Relaxed structures from a DFT study of the ligand transfer F* + Al(CH3)3 → CH3* + AlF(CH3)2, which hands CH3 to a top Al atom (originally bonded to 2 O and 2 F; already with 1 CH3 in place of as many F) on fluorinated α-Al2O3(0001), with 10.2 F per nm²

They can include metastable forms and reference structures, such as a clean host or a free molecule. Learned potentials proposed many of the starting structures, and made any amorphous part.

A slab (Al56C2F26H6O70), relaxed in r2SCAN+rVV10 with the first 42 atoms held:
160
Lattice="12.5758 0 0 -6.2879 10.891 0 0 0 27.5" pbc="T T F"
F 8.126 1.446 6.001
F 3.639 3.002 6.001
F -0.848 4.56 6
F 7.23 6.113 6.001
F 2.74 7.672 6
F -1.755 9.225 6
F 6.331 10.783 6
Al 0.031 0.167 7.603
Al 8.114 1.724 7.604
Al 3.624 3.28 7.603
Al -0.867 4.836 7.604
Al 7.217 6.391 7.604
Al 2.726 7.947 7.604
Al -1.766 9.503 7.603
F 8.436 0.029 8.319
F 3.944 1.584 8.319
F -0.547 3.14 8.318
F 7.538 4.697 8.318
F 3.046 6.253 8.318
F -1.445 7.808 8.318
F 6.639 9.364 8.318
O 11.106 0.622 8.385
O 1.325 1.072 8.357
O 6.614 2.178 8.385
O 9.409 2.628 8.357
O 2.123 3.734 8.385
O 4.918 4.184 8.357
O -2.368 5.29 8.385
O 0.427 5.74 8.357
O 5.716 6.846 8.385
O -4.065 7.295 8.357
O 1.225 8.402 8.385
O 4.02 8.852 8.357
O -3.267 9.957 8.384
O -0.472 10.407 8.357
Al 5.508 1.033 9.221
Al 1.017 2.589 9.221
Al 9.102 4.145 9.221
Al 4.61 5.701 9.221
Al 0.118 7.257 9.221
Al -4.372 8.813 9.221
Al 3.712 10.369 9.221
Al 2.663 0.47 9.542
Al 10.746 2.025 9.543
Al 6.256 3.581 9.543
Al 1.764 5.138 9.542
Al -2.727 6.693 9.543
Al 5.357 8.249 9.543
Al 0.866 9.805 9.543
O 4.288 0.111 10.466
O 6.814 0.526 10.486
O 9.61 0.9 10.469
O -0.203 1.665 10.469
O 2.321 2.082 10.488
O 5.119 2.457 10.466
O 7.882 3.222 10.468
O 10.406 3.637 10.488
O 0.627 4.011 10.466
O 3.39 4.778 10.467
O 5.915 5.194 10.488
O 8.711 5.567 10.467
O -1.101 6.333 10.467
O 1.424 6.749 10.487
O 4.22 7.124 10.468
O 6.984 7.889 10.469
O -3.068 8.305 10.487
O -0.271 8.679 10.465
O 2.493 9.446 10.468
O 5.017 9.861 10.489
O -4.763 10.235 10.467
Al 0.015 0.01 11.294
Al 8.098 1.565 11.298
Al 3.608 3.122 11.294
Al -0.884 4.678 11.294
Al 7.202 6.233 11.296
Al 2.708 7.79 11.296
Al -1.781 9.346 11.295
Al 5.376 1.031 11.822
Al 0.886 2.586 11.82
Al 8.966 4.141 11.822
Al 4.477 5.699 11.819
Al -0.014 7.254 11.822
Al -4.503 8.809 11.82
Al 3.576 10.365 11.822
O 11.152 0.514 12.631
O 3.863 1.699 12.645
O 6.663 2.072 12.626
O 2.169 3.627 12.63
O 4.694 4.046 12.647
O -2.323 5.181 12.628
O 0.203 5.595 12.645
O 5.763 6.739 12.63
O -1.526 7.921 12.645
O 1.273 8.295 12.625
O -3.221 9.85 12.628
O -0.696 10.266 12.642
O 8.355 0.137 12.655
O 1.103 0.929 12.652
O 9.186 2.485 12.653
O -0.626 3.25 12.652
O 7.456 4.805 12.656
O 2.968 6.363 12.651
O 8.289 7.152 12.652
O 3.797 8.71 12.652
O 6.561 9.474 12.653
Al 2.738 0.571 13.578
Al 10.811 2.127 13.576
Al 6.313 3.676 13.586
Al 1.828 5.24 13.577
Al -2.652 6.797 13.579
Al 5.421 8.35 13.576
Al 0.921 9.903 13.588
Al 12.461 0.007 13.888
Al 7.958 1.557 13.892
Al 3.481 3.117 13.888
Al -1.015 4.679 13.887
Al 7.07 6.229 13.889
Al 2.567 7.783 13.89
Al -1.907 9.346 13.89
O 6.853 0.421 14.734
O 2.369 1.977 14.734
O 10.455 3.533 14.734
O 5.961 5.092 14.739
O 1.463 6.641 14.729
O -3.02 8.202 14.734
O 5.065 9.757 14.735
F 9.532 1.012 14.814
O -0.426 1.521 14.765
F 5.046 2.583 14.785
O 7.661 3.076 14.766
F 0.547 4.123 14.809
O 3.166 4.632 14.762
F 8.63 5.68 14.815
O -1.32 6.192 14.756
F 4.141 7.237 14.811
O 6.761 7.744 14.763
F -0.343 8.803 14.785
O 2.27 9.298 14.765
F -4.844 10.348 14.814
O -2.218 10.861 14.756
Al 0.868 2.433 15.505
Al 8.953 3.987 15.507
Al 4.456 5.544 15.507
Al -4.521 8.655 15.506
Al 3.562 10.208 15.507
Al 5.36 0.857 15.584
Al -0.028 7.08 15.582
F 0.868 2.693 17.117
F 8.94 4.23 17.12
F 4.428 5.786 17.121
F -4.519 8.906 17.119
F 3.538 10.439 17.122
C 5.333 1.156 17.475
C -0.051 7.381 17.472
H 4.367 1.544 17.81
H 6.099 1.873 17.783
H -1.017 7.768 17.809
H 0.718 8.095 17.779
H 5.516 0.236 18.037
H 0.132 6.459 18.03

A slab (Al57C4F27H12O70), relaxed in r2SCAN+rVV10 with the first 42 atoms held:
170
Lattice="12.5758 0 0 -6.2879 10.891 0 0 0 27.5" pbc="T T F"
F 8.126 1.446 6.001
F 3.639 3.002 6.001
F -0.848 4.56 6
F 7.23 6.113 6.001
F 2.74 7.672 6
F -1.755 9.225 6
F 6.331 10.783 6
Al 0.031 0.167 7.603
Al 8.114 1.724 7.604
Al 3.624 3.28 7.603
Al -0.867 4.836 7.604
Al 7.217 6.391 7.604
Al 2.726 7.947 7.604
Al -1.766 9.503 7.603
F 8.436 0.029 8.319
F 3.944 1.584 8.319
F -0.547 3.14 8.318
F 7.538 4.697 8.318
F 3.046 6.253 8.318
F -1.445 7.808 8.318
F 6.639 9.364 8.318
O 11.106 0.622 8.385
O 1.325 1.072 8.357
O 6.614 2.178 8.385
O 9.409 2.628 8.357
O 2.123 3.734 8.385
O 4.918 4.184 8.357
O -2.368 5.29 8.385
O 0.427 5.74 8.357
O 5.716 6.846 8.385
O -4.065 7.295 8.357
O 1.225 8.402 8.385
O 4.02 8.852 8.357
O -3.267 9.957 8.384
O -0.472 10.407 8.357
Al 5.508 1.033 9.221
Al 1.017 2.589 9.221
Al 9.102 4.145 9.221
Al 4.61 5.701 9.221
Al 0.118 7.257 9.221
Al -4.372 8.813 9.221
Al 3.712 10.369 9.221
Al 2.662 0.469 9.543
Al 10.747 2.025 9.543
Al 6.256 3.582 9.542
Al 1.765 5.138 9.542
Al -2.727 6.694 9.543
Al 5.357 8.249 9.543
Al 0.866 9.805 9.542
O 4.288 0.111 10.466
O 6.814 0.526 10.487
O 9.611 0.901 10.469
O -0.203 1.665 10.471
O 2.32 2.082 10.489
O 5.12 2.457 10.467
O 7.884 3.222 10.469
O 10.407 3.637 10.489
O 0.627 4.011 10.467
O 3.391 4.776 10.466
O 5.916 5.192 10.487
O 8.711 5.567 10.469
O -1.102 6.333 10.467
O 1.422 6.75 10.484
O 4.221 7.124 10.465
O 6.985 7.891 10.468
O -3.068 8.305 10.487
O -0.271 8.679 10.465
O 2.492 9.447 10.465
O 5.018 9.862 10.488
O -4.763 10.235 10.469
Al 0.014 0.007 11.298
Al 8.098 1.565 11.297
Al 3.609 3.123 11.294
Al -0.883 4.679 11.293
Al 7.199 6.234 11.296
Al 2.708 7.791 11.295
Al -1.781 9.345 11.292
Al 5.377 1.032 11.821
Al 0.886 2.585 11.82
Al 8.967 4.141 11.821
Al 4.478 5.701 11.821
Al -0.011 7.256 11.821
Al -4.509 8.809 11.824
Al 3.578 10.364 11.82
O 11.152 0.514 12.635
O 3.863 1.701 12.642
O 6.665 2.072 12.625
O 2.169 3.628 12.631
O -2.322 5.18 12.63
O 0.202 5.595 12.646
O 2.96 6.363 12.631
O 5.774 6.737 12.619
O -1.524 7.921 12.645
O 1.275 8.294 12.626
O 3.796 8.715 12.643
O -3.222 9.85 12.629
O -0.696 10.266 12.642
O 8.357 0.137 12.655
O 1.103 0.928 12.656
O 9.188 2.485 12.656
O -0.624 3.25 12.656
O 4.695 4.049 12.653
O 7.459 4.804 12.66
O 8.293 7.153 12.654
O 6.555 9.469 12.662
Al 2.739 0.574 13.574
Al 10.814 2.126 13.577
Al 6.316 3.679 13.589
Al 1.833 5.249 13.569
Al -2.651 6.798 13.576
Al 5.404 8.332 13.596
Al 0.926 9.897 13.584
Al 7.959 1.555 13.89
Al 3.48 3.124 13.888
Al -1.013 4.679 13.887
Al 7.069 6.234 13.885
Al 2.587 7.775 13.89
Al -1.905 9.348 13.886
Al 6.17 10.89 13.891
O 6.857 0.417 14.732
O 2.374 1.979 14.735
O 10.458 3.532 14.74
O 5.974 5.103 14.749
O 1.467 6.642 14.728
F 4.167 7.226 14.722
O -3.012 8.203 14.736
O 5.063 9.756 14.747
F 9.53 1.009 14.822
O -0.425 1.517 14.77
F 5.052 2.572 14.769
O 7.661 3.071 14.769
F 0.544 4.123 14.816
O 3.158 4.647 14.76
F 8.636 5.681 14.816
O -1.319 6.192 14.758
O 6.769 7.745 14.769
F -0.343 8.803 14.787
O 2.27 9.291 14.765
F -4.845 10.348 14.827
O -2.22 10.862 14.755
Al 0.871 2.434 15.497
Al 8.952 3.99 15.498
Al -4.514 8.657 15.502
Al 3.556 10.204 15.507
Al 5.363 0.859 15.574
Al 4.483 5.412 15.613
Al -0.024 7.086 15.569
F 4.664 4.176 16.94
F 4.328 6.464 17.031
F 0.891 2.701 17.113
F 8.913 4.239 17.115
F -4.509 8.876 17.123
F 3.513 10.423 17.128
C 5.35 1.094 17.477
C -0.046 7.378 17.465
H 4.382 1.461 17.829
H 6.115 1.806 17.799
H -0.988 7.831 17.789
H 0.766 8.04 17.782
H 5.547 0.153 17.999
H 0.064 6.445 18.023
Al 4.508 5.228 18.433
H 2.032 4.606 18.483
H 7.055 5.463 18.498
C 2.756 4.989 19.208
C 6.245 5.475 19.233
H 2.362 5.93 19.602
H 6.309 6.427 19.768
H 2.767 4.282 20.042
H 6.471 4.69 19.96

A slab (Al57C4F27H12O70), relaxed in r2SCAN+rVV10 with the first 42 atoms held:
170
Lattice="12.5758 0 0 -6.2879 10.891 0 0 0 27.5" pbc="T T F"
F 8.126 1.446 6.001
F 3.639 3.002 6.001
F -0.848 4.56 6
F 7.23 6.113 6.001
F 2.74 7.672 6
F -1.755 9.225 6
F 6.331 10.783 6
Al 0.031 0.167 7.603
Al 8.114 1.724 7.604
Al 3.624 3.28 7.603
Al -0.867 4.836 7.604
Al 7.217 6.391 7.604
Al 2.726 7.947 7.604
Al -1.766 9.503 7.603
F 8.436 0.029 8.319
F 3.944 1.584 8.319
F -0.547 3.14 8.318
F 7.538 4.697 8.318
F 3.046 6.253 8.318
F -1.445 7.808 8.318
F 6.639 9.364 8.318
O 11.106 0.622 8.385
O 1.325 1.072 8.357
O 6.614 2.178 8.385
O 9.409 2.628 8.357
O 2.123 3.734 8.385
O 4.918 4.184 8.357
O -2.368 5.29 8.385
O 0.427 5.74 8.357
O 5.716 6.846 8.385
O -4.065 7.295 8.357
O 1.225 8.402 8.385
O 4.02 8.852 8.357
O -3.267 9.957 8.384
O -0.472 10.407 8.357
Al 5.508 1.033 9.221
Al 1.017 2.589 9.221
Al 9.102 4.145 9.221
Al 4.61 5.701 9.221
Al 0.118 7.257 9.221
Al -4.372 8.813 9.221
Al 3.712 10.369 9.221
Al 2.663 0.47 9.542
Al 10.747 2.025 9.542
Al 6.255 3.581 9.543
Al 1.764 5.137 9.542
Al -2.727 6.694 9.542
Al 5.358 8.25 9.542
Al 0.865 9.805 9.544
O 4.29 0.112 10.465
O 6.814 0.526 10.487
O 9.61 0.901 10.468
O -0.204 1.667 10.465
O 2.322 2.083 10.485
O 5.119 2.457 10.468
O 7.882 3.222 10.469
O 10.406 3.637 10.489
O 0.627 4.012 10.467
O 3.391 4.777 10.468
O 5.915 5.194 10.488
O 8.712 5.568 10.468
O -1.1 6.333 10.468
O 1.424 6.749 10.488
O 4.221 7.124 10.468
O 6.985 7.887 10.468
O -3.067 8.303 10.486
O -0.272 8.678 10.467
O 2.493 9.446 10.468
O 5.015 9.862 10.486
O -4.761 10.235 10.463
Al 0.016 0.01 11.292
Al 8.097 1.565 11.296
Al 3.607 3.119 11.296
Al -0.884 4.678 11.294
Al 7.203 6.234 11.295
Al 2.709 7.79 11.295
Al -1.784 9.347 11.296
Al 5.371 1.03 11.825
Al 0.886 2.585 11.818
Al 8.968 4.143 11.822
Al 4.479 5.697 11.818
Al -0.015 7.255 11.823
Al -4.502 8.811 11.822
Al 3.579 10.367 11.821
O 11.153 0.514 12.633
O 1.101 0.935 12.64
O 6.662 2.072 12.627
O 2.169 3.626 12.63
O 4.695 4.043 12.649
O -2.322 5.183 12.63
O 0.204 5.595 12.648
O 5.762 6.74 12.631
O 1.275 8.294 12.626
O 6.552 9.475 12.631
O -3.209 9.846 12.617
O -0.691 10.266 12.644
O 8.358 0.138 12.656
O 3.858 1.692 12.652
O 9.187 2.486 12.655
O -0.625 3.251 12.654
O 7.455 4.808 12.653
O 2.971 6.362 12.652
O 8.29 7.157 12.659
O -1.524 7.919 12.653
O 3.797 8.709 12.653
Al 2.72 0.552 13.596
Al 10.817 2.124 13.575
Al 6.316 3.679 13.582
Al 1.831 5.238 13.573
Al -2.653 6.8 13.587
Al 5.428 8.359 13.567
Al 0.924 9.903 13.585
Al 12.479 0.002 13.886
Al 7.961 1.56 13.89
Al 3.478 3.107 13.887
Al -1.014 4.678 13.888
Al 7.067 6.237 13.887
Al 2.572 7.782 13.889
Al -1.907 9.35 13.889
O 6.862 0.422 14.736
O 2.369 1.975 14.742
O 10.457 3.531 14.738
O 5.965 5.094 14.738
O 1.468 6.637 14.728
O 5.07 9.759 14.734
F -4.812 10.339 14.713
F 9.531 1.012 14.821
O -0.425 1.515 14.766
F 5.046 2.581 14.796
O 7.661 3.078 14.766
F 0.545 4.119 14.819
O 3.165 4.625 14.761
F 8.638 5.676 14.797
O -1.32 6.189 14.763
F 4.136 7.232 14.824
O 6.752 7.76 14.759
O -3.009 8.217 14.753
F -0.338 8.801 14.789
O 2.272 9.296 14.767
O -2.21 10.862 14.761
Al 0.867 2.427 15.506
Al 8.954 3.992 15.502
Al 4.455 5.538 15.497
Al 3.566 10.211 15.498
Al 5.367 0.861 15.574
Al -0.023 7.083 15.571
Al -4.502 8.534 15.613
F 8.237 7.323 16.966
F -4.718 9.601 17.015
F 0.866 2.664 17.125
F 8.935 4.216 17.122
F 4.438 5.752 17.119
F 3.547 10.425 17.12
C 5.351 1.121 17.475
C -0.023 7.373 17.465
H 4.372 1.449 17.836
H 6.083 1.871 17.788
H -0.979 7.771 17.816
H 0.758 8.076 17.767
H 5.601 0.2 18.009
H 0.153 6.445 18.015
H 5.342 7.918 18.072
Al -4.74 8.361 18.422
C 5.988 8.144 18.924
H -2.438 9.298 19.04
H 5.601 9.057 19.386
C -3.165 8.631 19.511
H 5.841 7.335 19.644
H -2.648 7.691 19.721
H -3.421 9.073 20.477

A slab (Al56C2F26H6O70), relaxed in r2SCAN+rVV10 with the first 42 atoms held:
160
Lattice="12.5758 0 0 -6.2879 10.891 0 0 0 27.5" pbc="T T F"
F 8.126 1.446 6.001
F 3.639 3.002 6.001
F -0.848 4.56 6
F 7.23 6.113 6.001
F 2.74 7.672 6
F -1.755 9.225 6
F 6.331 10.783 6
Al 0.031 0.167 7.603
Al 8.114 1.724 7.604
Al 3.624 3.28 7.603
Al -0.867 4.836 7.604
Al 7.217 6.391 7.604
Al 2.726 7.947 7.604
Al -1.766 9.503 7.603
F 8.436 0.029 8.319
F 3.944 1.584 8.319
F -0.547 3.14 8.318
F 7.538 4.697 8.318
F 3.046 6.253 8.318
F -1.445 7.808 8.318
F 6.639 9.364 8.318
O 11.106 0.622 8.385
O 1.325 1.072 8.357
O 6.614 2.178 8.385
O 9.409 2.628 8.357
O 2.123 3.734 8.385
O 4.918 4.184 8.357
O -2.368 5.29 8.385
O 0.427 5.74 8.357
O 5.716 6.846 8.385
O -4.065 7.295 8.357
O 1.225 8.402 8.385
O 4.02 8.852 8.357
O -3.267 9.957 8.384
O -0.472 10.407 8.357
Al 5.508 1.033 9.221
Al 1.017 2.589 9.221
Al 9.102 4.145 9.221
Al 4.61 5.701 9.221
Al 0.118 7.257 9.221
Al -4.372 8.813 9.221
Al 3.712 10.369 9.221
Al 2.663 0.47 9.542
Al 10.747 2.025 9.543
Al 6.256 3.581 9.543
Al 1.764 5.138 9.542
Al -2.727 6.693 9.542
Al 5.357 8.249 9.543
Al 0.866 9.805 9.542
O 4.288 0.111 10.465
O 6.814 0.526 10.486
O 9.61 0.9 10.468
O -0.203 1.665 10.469
O 2.321 2.082 10.488
O 5.119 2.457 10.466
O 7.883 3.222 10.468
O 10.406 3.637 10.488
O 0.627 4.011 10.466
O 3.39 4.778 10.467
O 5.915 5.194 10.488
O 8.712 5.567 10.468
O -1.101 6.333 10.466
O 1.424 6.749 10.487
O 4.221 7.124 10.468
O 6.984 7.889 10.47
O -3.069 8.305 10.487
O -0.271 8.678 10.464
O 2.493 9.445 10.468
O 5.017 9.861 10.489
O -4.763 10.235 10.467
Al 0.015 0.01 11.295
Al 8.098 1.565 11.297
Al 3.608 3.122 11.294
Al -0.884 4.677 11.294
Al 7.202 6.233 11.296
Al 2.708 7.79 11.297
Al -1.781 9.346 11.293
Al 5.376 1.031 11.821
Al 0.885 2.586 11.82
Al 8.966 4.141 11.821
Al 4.478 5.699 11.819
Al -0.014 7.254 11.821
Al -4.504 8.809 11.821
Al 3.576 10.365 11.822
O 11.152 0.514 12.632
O 3.863 1.698 12.645
O 6.663 2.072 12.624
O 2.169 3.627 12.63
O 4.694 4.045 12.647
O -2.323 5.181 12.628
O 0.203 5.594 12.645
O 5.763 6.74 12.632
O -1.525 7.921 12.644
O 1.274 8.295 12.624
O -3.221 9.85 12.627
O -0.696 10.266 12.64
O 8.355 0.137 12.654
O 1.102 0.929 12.653
O 9.186 2.485 12.652
O -0.626 3.25 12.653
O 7.456 4.806 12.656
O 2.968 6.363 12.652
O 8.289 7.152 12.653
O 3.797 8.71 12.653
O 6.56 9.475 12.655
Al 2.738 0.57 13.578
Al 10.811 2.128 13.577
Al 6.313 3.676 13.586
Al 1.828 5.24 13.577
Al -2.652 6.797 13.577
Al 5.421 8.351 13.58
Al 0.921 9.902 13.586
Al 12.46 0.008 13.889
Al 7.958 1.557 13.89
Al 3.481 3.116 13.888
Al -1.015 4.68 13.888
Al 7.07 6.23 13.889
Al 2.567 7.782 13.891
Al -1.906 9.346 13.888
O 6.853 0.42 14.732
O 2.37 1.977 14.733
O 10.454 3.534 14.736
O 5.962 5.092 14.738
O 1.463 6.64 14.73
O -3.017 8.202 14.731
O 5.063 9.758 14.74
F 9.531 1.014 14.81
O -0.426 1.521 14.766
F 5.046 2.582 14.785
O 7.66 3.075 14.764
F 0.547 4.123 14.811
O 3.166 4.63 14.762
F 8.631 5.68 14.815
O -1.32 6.192 14.757
F 4.141 7.235 14.815
O 6.763 7.746 14.767
F -0.343 8.803 14.782
O 2.269 9.297 14.764
F -4.845 10.348 14.815
O -2.219 10.86 14.755
Al 0.87 2.432 15.505
Al 8.951 3.987 15.506
Al 4.457 5.539 15.508
Al -4.515 8.656 15.505
Al 3.556 10.212 15.506
Al 5.36 0.856 15.582
Al -0.028 7.082 15.581
F 0.877 2.691 17.117
F 8.924 4.228 17.12
F 4.434 5.767 17.123
F -4.486 8.909 17.118
F 3.503 10.459 17.118
C 5.336 1.148 17.474
C -0.053 7.391 17.471
H 4.372 1.537 17.812
H 6.105 1.861 17.784
H -1.012 7.8 17.801
H 0.729 8.091 17.778
H 5.518 0.225 18.03
H 0.108 6.468 18.033
